formula, system, method, remark, result
the reaction Ni(iPr-dad)2* → Ni(CH3CH(CH3)NCHCHNC(CH3)CH3)(iPr-dad)* + H* on Ni/Si-terminated NiSi(111) precovered with 7.8 Ni per nm², "1.54 nm² cell, iPr-dad: 1,4-diisopropyl-1,4-diazabutadiene", harmonic transition-state theory on optB88-vdW//rev-vdW-DF2, "the same calculation in rev-vdW-DF2 missed its lab check on clean surfaces' barriers; the barrier may be too high, as the path starts above the reactants' lowest state; may be too fast, as any rise to the separated fragments isn't counted", log10 of the forward rate constant in s⁻¹ (200 °C) 2.8; log10 of the forward rate constant in s⁻¹ (300 °C) 4.6; log10 of the forward rate constant in s⁻¹ (400 °C) 5.9; log10 of the reaction probability per collision from the gas (300 °C) 0.0
reaction Cu(dmap)2* → Cu(CH3N(CH3)CH2C(CH3)O)(dmap)* + H* on Al-terminated θ-CuAl2(001), dmap: 1-dimethylamino-2-propoxide, harmonic transition-state theory on rev-vdW-DF2, "this method missed its lab check on barriers; a bond is so stretched that an adsorbate may be little more than its pieces; the barrier may be too low, as DFT didn't follow the whole path; the barrier may be far too high, as the path may not begin at the reactant's lowest pose", log10 of the forward rate constant in s⁻¹ (200 °C) 0.1; log10 of the forward rate constant in s⁻¹ (300 °C) 2.6; log10 of the forward rate constant in s⁻¹ (400 °C) 4.3